Q: What does r²SCAN+rVV10 give for CO2-III [Cmce] (remark: doubtful: it includes the strain energy of another functional's geometry)?
A: The E − E(Pa-3) is 8.22 meV/atom.

Q: What does PET-OMat-S (machine-learned potential) give for rock-salt AlSb [Fm-3m]?
A: The E − E(Pa-3) is 111.5 meV/atom.

Q: What does SCAN+rVV10 give for CTe2 [Pbcn]?
A: The E − E(Pa-3) is 1.00 meV/atom.

Q: What does r²SCAN give for fluorite-type SiO2 [Fm-3m]?
A: The E − E(Pa-3) is 810.8 meV/atom.